DFT results

r2SCAN+rVV10 gives YSn2Se4 (Cmcm) a unscreened plasma energy of free electrons of 2.44 eV, a least unscreened plasma energy over polarisations of 2.31 eV, a lowest plasmon of 16.61 eV, a sunlight absorbed by an opaque piece of 62 %, a daylight through a 10 nm film of 30 % and a width of hyperbolic range of 0.00 eV. r2SCAN meta-GGA predicts that tetragonal CoFe6Si (P4/mmm, No. 123) has a reflectance (450 nm) of 53 %, a reflectance (550 nm) of 56 %, a reflectance (633 nm) of 56 % and a reflectance (650 nm) of 56 %. r2SCAN meta-GGA gives rhombohedral HMg2P (R-3m, No. 166) an electron mass (in the ab plane) of 0.42 m_e and an electron mass (along c) of 0.47 m_e. r2SCAN+rVV10 predicts that orthorhombic C5H6MnN8 (Fdd2, No. 43) has a distance to the next valence band of its spin of 0.07 eV.